Simulation summary

Task: estimate the DFT-r2SCAN result for Ce3Pd4Si4 (Immm).
Answer: mean Ce Bader volume 20.6 Å^3, mean Pd Bader volume 21.1 Å^3 and mean Si Bader volume 17.9 Å^3

Q: What does DFT-r2SCAN give for Ge-III?
A: The mean Ge Bader volume is 20.9 Å^3.

Task: estimate the DFT-r2SCAN result for La3IrPd (P-1).
Answer: mean La Bader volume 28.1 Å^3, mean Ir Bader volume 31.5 Å^3 and mean Pd Bader volume 31.1 Å^3

Task: estimate the DFT-r2SCAN result for RaPdF4 (Cmc2_1).
Answer: mean Ra Bader volume 27.9 Å^3, mean Pd Bader volume 14.7 Å^3 and mean F Bader volume 14.8 Å^3

Q: What does r2SCAN+rVV10 give for Sb2Se3 (Fdd2)?
A: The mean Sb Bader volume is 24.1 Å^3 and the mean Se Bader volume is 31.3 Å^3.

Task: estimate the DFT-r2SCAN result for Sc3PdPt2 (P4/mmm).
Answer: mean Sc Bader volume 10.3 Å^3, mean Pd Bader volume 24.3 Å^3 and mean Pt Bader volume 25.7 Å^3

Task: estimate the r2SCAN+rVV10 result for Cs2Cd2S3 (C2/m).
Answer: mean Cs Bader volume 38.1 Å^3, mean Cd Bader volume 20.3 Å^3 and mean S Bader volume 32.8 Å^3

Q: What does DFT-r2SCAN give for Au2CuGe (P4/mmm)?
A: The mean Au Bader volume is 19.3 Å^3, the mean Cu Bader volume is 11.6 Å^3 and the mean Ge Bader volume is 14.8 Å^3.

Q: What does DFT-r2SCAN give for ZrCu9In2 (R-3m)?
A: The mean Zr Bader volume is 14.9 Å^3, the mean Cu Bader volume is 13.0 Å^3 and the mean In Bader volume is 18.1 Å^3.

Task: estimate the r2SCAN+rVV10 result for Rb3LaAc2S6 (C2/m).
Answer: mean Rb Bader volume 29.0 Å^3, mean La Bader volume 21.9 Å^3, mean Ac Bader volume 25.2 Å^3 and mean S Bader volume 37.0 Å^3

Task: estimate the r2SCAN+rVV10 result for C2H9N4O5P (P-1).
Answer: mean C Bader volume 4.1 Å^3, mean H Bader volume 2.3 Å^3, mean P Bader volume 2.9 Å^3, mean O Bader volume 17.6 Å^3 and mean N Bader volume 16.0 Å^3

Q: What does r2SCAN+rVV10 give for C10H8Br2HgN2S2 (C2/c)?
A: The mean N Bader volume is 14.2 Å^3, the mean H Bader volume is 6.6 Å^3, the mean Hg Bader volume is 23.0 Å^3, the mean C Bader volume is 10.2 Å^3, the mean S Bader volume is 23.8 Å^3 and the mean Br Bader volume is 41.0 Å^3.

Q: What does DFT-r2SCAN give for YRu2B2 (I4/mmm)?
A: The mean Y Bader volume is 15.2 Å^3, the mean Ru Bader volume is 18.2 Å^3 and the mean B Bader volume is 11.1 Å^3.

Q: What does DFT-r2SCAN give for Ni4CuN (C2/c)?
A: The mean Ni Bader volume is 10.4 Å^3, the mean Cu Bader volume is 11.5 Å^3 and the mean N Bader volume is 7.3 Å^3.

Task: estimate the r2SCAN+rVV10 result for Rb2PaI4Br2 (C2/m).
Answer: mean Rb Bader volume 31.6 Å^3, mean Pa Bader volume 21.5 Å^3, mean I Bader volume 52.2 Å^3 and mean Br Bader volume 41.1 Å^3

Q: What does DFT-r2SCAN give for Zr5Sb3Se (P6_3/mcm)?
A: The mean Zr Bader volume is 16.4 Å^3, the mean Sb Bader volume is 30.0 Å^3 and the mean Se Bader volume is 21.8 Å^3.